First-principles data

Sn2VSSe5 in P3m1 by r2SCAN+D3(BJ) → spin polarisation near the Fermi level 83.21 %, largest spin moment on one atom 1.579 μB
Rb2AgRuF6 in Fm-3m, cell parameters taken from Rb2KRuF6 by DFT-PBEsol → spin polarisation near the Fermi level -99.98 %, largest spin moment on one atom 0.818 μB
MnFe6Ge in P-6m2, uniaxial strain ε = +2.4% along [11-20] by DFT-r2SCAN → spin polarisation near the Fermi level -45.05 %, largest spin moment on one atom 3.361 μB, energy relative to the unstrained cell -69.15 meV/atom, uniaxial stress, positive in tension -4.658 GPa
PuAl2 in Fd-3m by rMS-RPBEl (remark: not the ground state) → spin polarisation near the Fermi level 81.05 %, largest spin moment on one atom 5.298 μB
NbMoTi2O8 in C222, under biaxial strain of -4.5% in the (001) plane by DFT-r2SCAN → spin polarisation near the Fermi level 71.07 %, largest spin moment on one atom 2.123 μB, energy relative to the unstrained cell 27.69 meV/atom, mean in-plane stress, positive in tension -7.892 GPa
WTi2S6 in P-31m by DFT-r2SCAN (remark: doubtful) → spin polarisation near the Fermi level 62.68 %
ErLi2Au3 in P4/mmm by DFT-r2SCAN (remark: not the ground state) → spin polarisation near the Fermi level -68.84 %, largest spin moment on one atom 2.526 μB
CaCrO2 in P4/mmm by DFT-PBEsol (remark: not the ground state; doubtful) → spin polarisation near the Fermi level 49.53 %